crystal & symmetry & system & theory & remark & surface energy [J m⁻²] \\
\hline
(100)-oriented Na$_5$HCl$_4$ surface & I4/mmm & 3.9 Å thick layer & HISS & doubtful: it includes the strain energy of another functional's geometry & 0.3 \\
(100)-oriented ordered InAs$_{0.8}$Sb$_{0.2}$ surface & Imm2 & 4.4 Å thick layer & r2SCAN & - & 0.4 \\
(010)-oriented NaO$_2$Cl surface & C2/c & 12.9 Å thick layer & r2SCAN+rVV10 & - & 0.4 \\
Sr-Au-In compound SrAu$_2$In & P6$_3$/mmc & (10-10) face, 8.3 Å thick layer & r2SCAN+SOC & doubtful: it includes the strain energy of another functional's geometry & 0.9 \\
W-Ag compound WAg & Cmme & (001) face, 9.3 Å thick layer & SevenNet-0 (machine-learned potential) & - & 0.8 \\
zirconium aluminum molybdenum nitride ZrAlMoN$_3$ & I4mm & (110) face, 6.5 Å thick layer & PBEsol & - & 1.4 \\
Ti-Cu-Al compound TiCu$_3$Al$_2$ & P6$_3$/mmc & (10-10) face, 3.5 Å thick layer & PET-OMAD-S (machine-learned potential) & - & 1.9 \\
HgZn2S3 & Cmc21 & (010) surface, 10.2 Å film & HSE12 & doubtful: it includes the strain energy of another functional's geometry & 0.4 \\
(001)-oriented Te surface & Pm-3m & 13.0 Å thick layer & PBEsol & - & 0.2 \\
Fe2CoNi3 & P-3m1 & (11-20) surface, 6.2 Å film & r2SCAN & - & 2.3 \\
Pt-Ag-Cu compound Pt$_3$AgCu$_8$ & C2/m & (001) face, 19.2 Å thick layer & r2SCAN+rVV10 & doubtful: the cells may differ in a second way, such as a distortion that only some of them made, so their differences needn't come from the stated change & 2.0 \\
SrScIn & P4/nmm & (100) surface, 9.8 Å film & HSE06 & doubtful: it includes the strain energy of another functional's geometry & 0.9 \\
Y-Ni-Al compound YNiAl$_3$ & Pnma & (001) face, 10.6 Å thick layer & HSEsol & doubtful: it includes the strain energy of another functional's geometry & 1.9 \\
Zr3CoBi & P21/m & (010) surface, 7.9 Å film & PBEsol & - & 1.7 \\
Ti2PtSi2 & P4/mbm & (100) surface, 15.4 Å film & r2SCAN+SOC & doubtful: it includes the strain energy of another functional's geometry & 2.1 \\
F$_3$Li$_2$Rb (100) & I4/mmm & 3.9 Å film & optPBE-vdW & doubtful: it includes the strain energy of another functional's geometry & 0.5 \\
(010)-oriented La$_4$Bi$_2$AsN$_2$ surface & C2/m & 8.3 Å thick layer & BEEF-vdW & doubtful: it includes the strain energy of another functional's geometry & 0.7 \\
(110)-oriented SrGeN$_2$ surface & I-42d & 8.0 Å thick layer & LDA & doubtful: it includes the strain energy of another functional's geometry & 1.3 \\
indium aluminum arsenide In$_2$AlAs$_3$ & P-3m1 & (10-10) face, 16.9 Å thick layer & MS1 & doubtful: it includes the strain energy of another functional's geometry & 0.6 \\
rubidium silver chloride Rb$_2$AgCl$_7$ & C2/m & (010) face, 10.3 Å thick layer & PET-OMAD-S (machine-learned potential) & - & 0.1 \\
(010)-oriented Ga$_3$AlBAs$_5$ surface & Cm & 7.7 Å thick layer & WC & doubtful: it includes the strain energy of another functional's geometry & 0.7 \\
CuHfP2 & P4/nmm & (101) surface, 9.9 Å film & HSE06 & doubtful: it includes the strain energy of another functional's geometry & 1.4 \\
strontium cobalt ruthenium germanide SrCoRuGe$_2$ & I-4m2 & (100) face, 8.2 Å thick layer & HSE06 & doubtful: it includes the strain energy of another functional's geometry & 1.5 \\
(110)-oriented Bi$_2$SeO$_6$ surface & Ccce & 8.0 Å thick layer & SCAN+rVV10 & doubtful: it includes the strain energy of another functional's geometry & 0.5 \\
gallium bismuth telluride GaBiTe$_2$ & R-3m & (10-10) face, 5.1 Å thick layer & r2SCAN & - & 0.3 \\
Sc-Sn compound Sc$_3$Sn & Pm-3m & (111) face, 7.7 Å thick layer & LDA & doubtful: it includes the strain energy of another functional's geometry & 1.3 \\
Zr-Pd-Ag compound ZrPd$_5$Ag$_2$ & I4/mmm & (100) face, 4.0 Å thick layer & HSE06 & doubtful: it includes the strain energy of another functional's geometry & 1.4 \\
Bi2Te2Se & P21/m & (010) surface, 8.7 Å film & HSE12s & doubtful: it includes the strain energy of another functional's geometry & 0.2 \\
(11-20)-oriented Ti$_4$C$_2$SSe surface & P-6m2 & 4.8 Å thick layer & r2SCAN+D3(BJ)-ATM & - & 2.4 \\
(010)-oriented ordered AlAs$_{0.6}$Sb$_{0.4}$ surface & Cm & 6.2 Å thick layer & PBEsol+D3 & doubtful: it includes the strain energy of another functional's geometry & 0.9 \\
Mg-Rh-Pd-Zn compound MgRhPdZn & F-43m & (110) face, 8.6 Å thick layer & r2SCAN & - & 1.6 \\
(100)-oriented Cd$_5$OS$_4$ surface & I-4m2 & 8.1 Å thick layer & r2SCAN+D3(BJ) & doubtful: the cells may differ in a second way, such as a distortion that only some of them made, so their differences needn't come from the stated change & 0.6 \\